DFT results

According to r2SCAN+rVV10, an individual Hf atom on the (100) surface of Ta has a shortest interatomic distance to Ta at the equilibrium adsorption site (lowest in energy) of 2.82 Å, a height above the topmost atom of the clean surface at the most stable adsorption site of 1.68 Å, a QTAIM (Bader) charge at the minimum-energy site of 0.22 e and an abs(ms) of the adatom from Hirshfeld partitioning, lowest-energy adsorption site of 0.86 Bohr magnetons.